DFT results

## Ag₃Cu₃P₂S₈ (P1, No. 1)
r2SCAN shifted to the HSE06 gap results
refractive index at long wavelengths: 2.61
electronic permittivity: 6.83
refractive index at 589 nm: 2.81
birefringence at long wavelengths: 0.053
birefringence at 589 nm: 0.065
onset of direct absorption at 1 per μm: 2.63 eV

## Ba₂CuMgV₂F₁₄ (C2/c, No. 15)
r2SCAN+U shifted to the HSE06 gap results
refractive index at long wavelengths: 1.56
electronic permittivity: 2.45
refractive index at 589 nm: 1.59
birefringence at long wavelengths: 0.026
birefringence at 589 nm: 0.054
Abbe number: 17

## C7H4N2O2Se (P21)
r2SCAN+rVV10 shifted to the HSE06 gap results
refractive index at long wavelengths: 1.95
electronic permittivity: 3.80
refractive index at 589 nm: 2.08
birefringence at long wavelengths: 0.448
birefringence at 589 nm: 0.508
Abbe number: 7.0

## cesium rubidium cadmium chloride (CsRb₂Cd₂Cl₇) (I4/mmm, No. 139)
r2SCAN+rVV10 shifted to the HSE06 gap results
refractive index at long wavelengths: 1.72
electronic permittivity: 2.94
refractive index at 589 nm: 1.74
birefringence at long wavelengths: 0.003
birefringence at 589 nm: 0.003
Abbe number: 36

## Ca2ZnRhO6 (C2/m)
r2SCAN shifted to the HSE06 gap results
refractive index at long wavelengths: 3.21
electronic permittivity: 10.3
refractive index at 589 nm: 2.46
birefringence at long wavelengths: 0.151
birefringence at 589 nm: 0.589
onset of direct absorption at 1 per μm: 1.33 eV

## cesium magnesium antimonide (CsMg₄Sb₃) (P4/mmm, No. 123)
r2SCAN+rVV10 shifted to the HSE06 gap results
refractive index at long wavelengths: 2.86
electronic permittivity: 8.20
refractive index at 589 nm: 3.32
birefringence at long wavelengths: 0.001
birefringence at 589 nm: 0.026
onset of direct absorption at 1 per μm: 2.48 eV

## TbPaGe2O8 (I-4m2)
r2SCAN shifted to the HSE06 gap results
refractive index at long wavelengths: 1.93
electronic permittivity: 3.71
refractive index at 589 nm: 1.96
birefringence at long wavelengths: 0.081
birefringence at 589 nm: 0.087
Abbe number: 34

## lithium strontium technetium nitride (LiSr₂TcN₄) (P2₁/m, No. 11)
r2SCAN shifted to the HSE06 gap results
refractive index at long wavelengths: 2.46
electronic permittivity: 6.06
refractive index at 589 nm: 2.65
birefringence at long wavelengths: 0.076
birefringence at 589 nm: 0.099
onset of direct absorption at 1 per μm: 2.75 eV

## potassium tin selenide (K₄Sn₃Se₈) (Ccce, No. 68)
r2SCAN+rVV10 shifted to the HSE06 gap results
refractive index at long wavelengths: 2.35
electronic permittivity: 5.54
refractive index at 589 nm: 2.59
birefringence at long wavelengths: 0.192
birefringence at 589 nm: 0.253
onset of direct absorption at 1 per μm: 2.53 eV

## sodium thallium zinc chloride (NaTlZnCl₄) (P2₁/m, No. 11)
r2SCAN+rVV10 shifted to the HSE06 gap results
refractive index at long wavelengths: 1.82
electronic permittivity: 3.30
refractive index at 589 nm: 1.86
birefringence at long wavelengths: 0.062
birefringence at 589 nm: 0.069
Abbe number: 31

## thallium neodymium erbium sulfide (Tl₃NdEr₂S₆) (C2/m, No. 12)
r2SCAN+rVV10 shifted to the HSE06 gap results
refractive index at long wavelengths: 2.59
electronic permittivity: 6.73
refractive index at 589 nm: 2.78
birefringence at long wavelengths: 0.069
birefringence at 589 nm: 0.087
onset of direct absorption at 1 per μm: 3.13 eV

## CuAs₄S₃Cl (Pbcm, No. 57)
r2SCAN+rVV10 shifted to the HSE06 gap results
refractive index at long wavelengths: 2.66
electronic permittivity: 7.06
refractive index at 589 nm: 2.92
birefringence at long wavelengths: 0.150
birefringence at 589 nm: 0.184
onset of direct absorption at 1 per μm: 2.65 eV

## ordered Ba₀.₅Sr₀.₅As (P6̄2m, No. 189)
r2SCAN+rVV10 shifted to the HSE06 gap results
refractive index at long wavelengths: 2.77
electronic permittivity: 7.66
refractive index at 589 nm: 3.53
birefringence at long wavelengths: 0.641
birefringence at 589 nm: 1.668
onset of direct absorption at 1 per μm: 1.72 eV

## cesium lithium iron sulfide (CsLiFeS₂) (Cmme, No. 67)
r2SCAN shifted to the HSE06 gap results
refractive index at long wavelengths: 2.19
electronic permittivity: 4.81
refractive index at 589 nm: 2.51
birefringence at long wavelengths: 0.385
birefringence at 589 nm: 0.957
onset of direct absorption at 1 per μm: 2.38 eV

## KLiICl (P3m1)
r2SCAN shifted to the HSE06 gap+SOC results
refractive index at long wavelengths: 1.66
electronic permittivity: 2.77
refractive index at 589 nm: 1.69
birefringence at long wavelengths: 0.032
birefringence at 589 nm: 0.038
Abbe number: 32

## sodium strontium indium bromide (NaSr₂InBr₆) (R3, No. 146)
r2SCAN+rVV10 shifted to the HSE06 gap results
refractive index at long wavelengths: 1.81
electronic permittivity: 3.28
refractive index at 589 nm: 1.86
birefringence at long wavelengths: 0.021
birefringence at 589 nm: 0.021
Abbe number: 21

## rubidium lanthanum praseodymium oxide (Rb₂LaPrO₄) (P2/m, No. 10)
r2SCAN shifted to the HSE06 gap results
refractive index at long wavelengths: 1.85
electronic permittivity: 3.43
refractive index at 589 nm: 1.89
birefringence at long wavelengths: 0.084
birefringence at 589 nm: 0.092
Abbe number: 35

## copper cobalt chromium oxide (CuCoCrO₄) (P4₁22, No. 91)
r2SCAN+U shifted to the HSE06 gap results
refractive index at long wavelengths: 2.53
electronic permittivity: 6.40
refractive index at 589 nm: 3.00
birefringence at long wavelengths: 0.006
birefringence at 589 nm: 0.088
onset of direct absorption at 1 per μm: 2.25 eV

## yttrium palladium fluoride (YPd₂F₁₁) (I4/mcm, No. 140)
r2SCAN shifted to the HSE06 gap results
refractive index at long wavelengths: 1.79
electronic permittivity: 3.22
refractive index at 589 nm: 1.85
birefringence at long wavelengths: 0.096
birefringence at 589 nm: 0.123
Abbe number: 17

## thallium indium chromium oxide (TlInCr₂O₈) (P3̄m1, No. 164)
r2SCAN shifted to the HSE06 gap results
refractive index at long wavelengths: 2.03
electronic permittivity: 4.13
refractive index at 589 nm: 2.12
birefringence at long wavelengths: 0.021
birefringence at 589 nm: 0.012
Abbe number: 15

## sodium thallium strontium chloride (NaTlSr₂Cl₆) (R3, No. 146)
r2SCAN+rVV10 shifted to the HSE06 gap results
refractive index at long wavelengths: 1.70
electronic permittivity: 2.88
refractive index at 589 nm: 1.73
birefringence at long wavelengths: 0.018
birefringence at 589 nm: 0.019
Abbe number: 34

## ZnV₃O(PO₄)₃ (P2₁/m, No. 11)
r2SCAN+U shifted to the HSE06 gap results
refractive index at long wavelengths: 1.80
electronic permittivity: 3.24
refractive index at 589 nm: 1.83
birefringence at long wavelengths: 0.064
birefringence at 589 nm: 0.074
onset of direct absorption at 1 per μm: 3.42 eV

## Na2Cu7O2(SeO3)4Cl4 (P-1)
r2SCAN shifted to the HSE06 gap results
refractive index at long wavelengths: 1.91
electronic permittivity: 3.65
refractive index at 589 nm: 1.98
birefringence at long wavelengths: 0.086
birefringence at 589 nm: 0.113
Abbe number: 15

## ordered Cs₀.₅Na₀.₅AgCl₂ (I222, No. 23)
r2SCAN+rVV10 shifted to the HSE06 gap results
refractive index at long wavelengths: 1.76
electronic permittivity: 3.09
refractive index at 589 nm: 1.79
birefringence at long wavelengths: 0.057
birefringence at 589 nm: 0.058
Abbe number: 28